FeSi-type RuSi, O_i
functional: the study of a defect (r²SCAN, against HSE06's band edges)
defect's formation energy in mid-gap, under the growth that favours it: 4.63 eV
interstitial's formation energy in mid-gap, from its element: 0.76 eV